SrLaAu4Sn4 (P4mm, tetragonal) by LDA+U+SOC (remark: doubtful: the k-mesh, or the interpolation on it, may be too coarse) → density of states within about 0.2 eV of the Fermi level 0.391 states/eV per atom
Sr3In2O5Se (P4/mmm, tetragonal) by r2SCAN (remark: doubtful) → hole mass (harmonic mean over directions) 1.113 m_e
CaSbSe2F (P4/nmm, tetragonal) by LDA (remark: doubtful: it includes the strain energy of another functional's geometry) → formation energy -1.76 eV/atom
ordered SnNBr0.5I0.5 (Pmm2, orthorhombic) by B1WC → calculated band gap 1.51 eV
Sc2PdRh (P4/mmm, tetragonal) by mTASK → density of states within about 0.4 eV of the Fermi level 0.365 states/eV per atom
Hf2Sn3S2Se8 (P3m1, trigonal), (0001)-plane biaxial strain: +4.5% by r²SCAN0 → calculated smallest direct gap 2.337 eV
CoRu5Sn6 (C2/m, monoclinic), (001)-plane biaxial strain: -2.4% by HSE06 (remark: doubtful: the reference from which the result counts may be unsound) → energy relative to the unstrained cell -4.163 meV/atom
vanadium ditelluride (R3m, rhombohedral) by HSE06+D3(BJ) → calculated band gap 0.00 eV